r2SCAN+rVV10//rev-vdW-DF2 gives CH<sub>3</sub>CH(CH<sub>3</sub>)NCHCH adsorbate on Ni<sub>2</sub>Al<sub>3</sub>(10-11), Al-terminated (remark: the same calculation in rev-vdW-DF2 missed its lab check) a formation energy referenced to gas-phase CH<sub>4</sub>, NH<sub>3</sub> and H<sub>2</sub> of 3.30 eV.
rev-vdW-DF2 gives the band of the Si-O stretch of OH bonded to Si (the lower in wavenumber of 2 such; one mode per cell) at the reacting site after the step O-H* + SiMe2(NMe2)2 → O-SiMe(NMe2)2* + CH4 on a-SiO<sub>2</sub> with 4.1 surface OH sites per nm² (1.5 nm² per periodic cell) (remark: such values missed their lab check in r2SCAN+rVV10; one small patch, and a learned potential made the glass; the product may have lower forms) a harmonic wavenumber of 902 cm^-1.
TASK on r2SCAN geometries gives rutile GeO<sub>2</sub> (P42/mnm) containing 7.5×10²⁰ cm⁻³ substitutional Mo on Ge sites (2.08% site fraction) (periodic dopants in the neutral charge state, lattice vectors of the r2SCAN-relaxed undoped host, spin-orbit effects omitted) (remark: not checked against measurements) a total magnetic moment per dopant of 2 Bohr magnetons, a local magnetic moment of Mo of 1.78 Bohr magnetons and a magnetic moment on the neighbours of Mo of -0.07 Bohr magnetons.
ωB97M-V/SMD//B3LYP-D4 gives the first transition state in the aqueous cleavage of the Hf-O bond of Hf(OH)3-OZr(OH)3 (a cluster model of doped or mixed HfO2) by HF2⁻ (3 further explicit waters, etchant at 1 mol/L, a path on which the metal first binds the new group; at this point: Hf-F forms and H transfer) a Wiberg bond index of the Hf–O bond to the leaving group of 0.43, a net atomic charge of the hafnium centre from intrinsic atomic orbitals of 1.74 e, a net atomic charge of the leaving O from IAO population analysis of -0.83 e and a Wiberg bond index (WBI) for the incipient Hf–F bond of 0.07.
HSE06 ΔSCF predicts that an O atom (bonded to 2 Si at 1.64 to 1.66 Å with an angle of 139°; 2.0 Å from the defect's centre; 0.1 Å into the Si from the Si/SiO2 interface at the channel's lower face) at a Si dangling bond (backed by two Si and one O) with added F (charge 0; 0.2 Å into the amorphous SiO2 from the Si/SiO2 interface at the channel's lower face) in a stack of HfO<sub>2</sub>/SiO<sub>2</sub>:N/Si(001) (remark: atoms' shifts narrowly missed their lab check; one small model of the interface; includes this model's interface dipole) has a ΔBE of O 1s (reference: mean line inside the a-SiO<sub>2</sub> on top of the channel, defect absent) of -0.74 eV.
r²SCAN gives Ba on Hf's site next to Ta on Hf's site in monoclinic HfO2 [P21/c] (net spin 0 μB at charge -1 and 1 μB at charge -2) (remark: from an extrapolated curve; such values missed their lab check) a Franck–Condon energy E<sub>FC</sub> in final charge state -2, from the ground-state geometry of initial charge state -1 of 0.76 eV and a Huang-Rhys parameter for charge state -2, from the relaxed geometry of charge state -1 of 19.
r2SCAN+rVV10 gives OH/H<sub>2</sub>O-terminated AlN(0001) (3:1, one ligand on every top Al) after HCl adsorption at 8.0 nm⁻² (1.00 nm² slab cell) (remark: a rebuilt layer, which a real surface needn't reach; the polar slab has an unscreened field; the starting surface has a lower form) a q_N from Bader analysis before modification, averaged over surface N that will bond to 1 added H of -2.49 e, an average Bader charge on surface N atoms with 1 added H, after surface modification of -2.07 e, a mean d(N–Al) of intact back bonds, pre-modification, surface N receiving 1 added H of 1.888 Å and a post-modification average N–Al back-bond distance (unbroken bonds) at surface N sites with 1 added H of 1.869 Å.
r²SCAN gives the C-Hf pair (CO–HfAl) in α-Al<sub>2</sub>O<sub>3</sub> (charge -1, atom: Hf with 1 C at 1.97 Å and 5 O at 1.99 to 2.18 Å, part of the defect) a ground-state Bader charge of Hf of 2.33 e.
transition-state theory on r2SCAN+rVV10 gives a palladium adatom on niobium (110) (remark: this method missed its lab check on barriers) a single-path hopping rate in the most favorable direction at 25 °C of 47000 s⁻¹, a single-path hopping rate in the most favorable direction at 100 °C of 1.5e+06 s⁻¹, a single-path hopping rate in the most favorable direction at 250 °C of 7.8e+07 s⁻¹ and a single-path hopping rate in the most favorable direction at 400 °C of 7e+08 s⁻¹.
transition-state theory on r2SCAN+rVV10 gives one NH3 molecule in amorphous GeO<sub>2</sub> network (at one cell's bottleneck, in a ring of 9 Ge and 9 O atoms, centred 2.01 Å from the nearest atom of the undisturbed glass, closest contact H to O 2.07 Å) (remark: not checked against measurements; a learned potential made the glass; a lower path may be missing; uncertain by an order of magnitude or more; a real film may be far more permeable) a log10 of that cell's dilute-gas permeability in mol/(m s Pa) at 200 °C of -17.7 and a log10 of that cell's dilute-gas permeability in mol/(m s Pa) at 400 °C of -17.0.
HSE06+rVV10 on r2SCAN+rVV10 geometries gives single Re atom on freestanding 1H-MoSe<sub>2</sub> monolayer with two adjacent Se column vacancies (four Se atoms missing) (remark: the same calculation in r2SCAN+rVV10 missed its lab check; the saddle is unconfirmed) an energy at the top of the pass-through barrier, relative to the atom far from the sheet of -5.17 eV and a saddle-point energy for permeation through the sheet, relative to an adatom on the pristine sheet of -4.15 eV.
r²SCAN gives an O atom (bonded to 3 In; 3.67 Å from the defect) at an O vacancy holding one H (charge -1; as H on metal; the missing O was bonded to 3 In and 1 Zn; nearest metals In at 2.0 Å, In at 2.0 Å, Zn at 2.3 Å, In at 2.7 Å and Zn at 3.2 Å) in amorphous phase of In-Ga-Zn-O with 4:2:3 cation stoichiometry (remark: such values missed their lab check; a learned potential made the glass; it may ionize in a larger cell; metals trap two of the electrons, and in HSE06 such forms are almost never as stable as charge +1) a C_Q (e²qQ/h) of ¹⁷O of 4.11 MHz and a quadrupole asymmetry parameter η of 0.86.
r²SCAN predicts that dissolved Ga in Ni2Si [Pnma] (rich limits set by the pure elements or spontaneous vacancies, ignoring other compounds) (remark: not checked against measurements; this route is in doubt) has an activation energy for interstitial diffusion at equilibrium under Ni-rich conditions, referenced to the most stable site of 6.02 eV and an activation energy for interstitial diffusion at equilibrium under Si-rich conditions, referenced to the most stable site of 4.44 eV.
r²SCAN predicts that the Mg-Si pair (MgSi–SiC) in 4H-SiC (most stable configuration of each charge state) (remark: not checked against measurements) has a transition level ε(0/-) measured from the VBM of 1.12 eV, a rate of change with pressure of E<sub>T</sub> − E<sub>V</sub> for the (0/-1) level of 12 meV/GPa and a pressure coefficient of the depth of the (0/-1) charge transition level below the conduction band edge of -10 meV/GPa.
HSE06 on r2SCAN+rVV10 geometries predicts that La/Ta-codoped HfO<sub>2</sub> in the antipolar Pbca phase, 6.25 cation% La and 6.25 cation% Ta (Hf<sub>28</sub>La<sub>2</sub>Ta<sub>2</sub>O<sub>64</sub> SQS supercell, one configuration, matched to the polar phase's (001) plane at +2% biaxial strain, own lowest-energy orientation) (remark: not checked against measurements) has a total energy relative to the ferroelectric orthorhombic (Pca2_1) film of -8.1 meV per formula unit.
HISS predicts that Hg on Mg's site in MgO [Fm-3m] (net spin 2 μB at charge +2 and 1 μB at charge +1) (remark: such values missed their lab check) has a Franck–Condon energy E<sub>FC</sub> in final charge state +2, from the ground-state geometry of initial charge state +1 of 1.06 eV, a Huang-Rhys parameter for charge state +2, from the relaxed geometry of charge state +1 of 16, an effective harmonic phonon energy of the q = +2 potential energy curve in the +2/+1 configuration coordinate diagram of 57 meV, a Franck–Condon energy E<sub>FC</sub> in final charge state +1, from the ground-state geometry of initial charge state +2 of 1.18 eV, a Huang-Rhys parameter for charge state +1, from the relaxed geometry of charge state +2 of 17 and an effective harmonic phonon energy of the q = +1 potential energy curve in the +2/+1 configuration coordinate diagram of 61 meV.
ωB97X-D3(BJ) predicts that the gas-phase protolysis W(NH2)2F4 + NH3 → W(NH2)3F3 + HF has a W-N distance (new bond, first product) of 1.94 Å, a MBO(W–N) for the new bond in the first product of 1.34, a charge on W in the first product from Hirshfeld population analysis of 0.80 e, a H-F distance (new bond, second product) of 0.93 Å and a second-product Mayer bond order for the newly created H–F bond of 0.97.
PBEsol ΔSCF on r2SCAN+rVV10 geometries predicts that a Cl atom (in Cl3Si; bonded to Si; one of 3 alike) of the adsorbed product of the step O-H* + SiCl4 → O-SiCl3* + HCl on hydroxylated wurtzite ZnO(10-10) bearing terminal OH, bridging OH and H<sub>2</sub>O at 3.0, 3.0 and 3.0 per nm² respectively (surface coverage 0.75 nm⁻²) (remark: its lab check passed, but had no case like this; the product may have lower forms) has a Cl 2p3/2 core ionization energy (relative to the vacuum level of the surface with no adsorbate, calibrated using one experimental peak) of 204.70 eV.
HSE06 gives interstitial O near the interface of amorphous ZrO2 on amorphous SiO2 (0.8 Å into the amorphous ZrO2 from interface 1, bonded to 2 O at charge +2, bonded to 3 Zr at charge -2, Fermi level at the VBM of amorphous ZrO2, against O2 molecules) (remark: one site in one model; the defect moves or rebonds away from this site; not checked against measurements) a ΔH<sub>f</sub> (q = 0) of 1.04 eV.
PBE0-D3(BJ) on r2SCAN+rVV10 geometries gives the reaction W-O + HBr → W-Br + H-O of one molecule with one W-O bond in amorphous WO3 (at one 1.91 Å bond picked as typical, with the attacked W bonded to 5 O, and the leaving O to 2 W at an angle of 108° to the bond) (remark: not checked against measurements; a learned potential made the glass; its cells are open ones, with large voids; the search is unsure in glasses with a metal) a pre-reactive complex energy relative to the separated reactants (free molecule and empty glass) of -0.49 eV.
one-shot HSE06 on r2SCAN+rVV10 orbitals and geometries predicts that a freestanding anatase-phase (I41/amd) TiO<sub>2</sub> nanosheet with (101) faces and 6 cation layers (Zn-doped on Ti sites in a 2×1 cell, 1 Zn and 1 O vacancy per 39 Å² cell, bare, dopants in the outermost cation layer) (remark: not checked against measurements; one-shot gaps come out too wide in this compound; the k-mesh can miss a band edge) has an E<sub>EA</sub> at the dopant-side face of 4.07 eV, an E<sub>EA</sub> at the face opposite the dopant side of 4.24 eV and a calculated band-gap energy (counting any surface states) of 4.0 eV.
r²SCAN gives MoSi<sub>2</sub> [P6<sub>2</sub>22] (C40-type structure, fully relaxed shear deformation in the (0001)[-12-10] system) (remark: treated as a metal, though r2SCAN gives it a small gap) a normal strain ε<sub>n</sub> across the shear plane at γ = 24.5% of 5.4 %.
r2SCAN+rVV10//rev-vdW-DF2 predicts that the reaction Rh(CH2CHCH2)(CO)2* → Rh(CO)2* + CH2CHCH2* on Si-terminated MnP-type RhSi(011) (axes b < a < c) precovered with 12.6 H per nm² (slab cell with a surface area of 1.58 nm²) (remark: the same calculation in rev-vdW-DF2 missed its lab check on clean surfaces' barriers; the layer rearranges into a higher form than its reference, and a lower one may exist; the surface itself rearranges; only an estimate, as no saddle converged) has an E<sub>TS</sub> − E<sub>IS</sub>, with the adsorbed reactant as initial state of 0.59 eV.
HSE06-D3//r2SCAN+rVV10 gives AlMe2(OiPr) adsorbed on fluorinated rutile SnO2(110), with 4.7 terminal F and 4.7 bridging F per nm² (non-dissociative adsorption, θ = 0.78 nm⁻²) (remark: not checked against measurements; the program warned about an electronic state; the gap nearly closes, so it's sensitive to the cell and method; depends on the slab's thickness; counts from the monomer, though the vapour can be largely dimers; at best metastable, as a reacted form is lower in r2SCAN+rVV10) a binding energy to the surface (negative if bound) of -1.53 eV.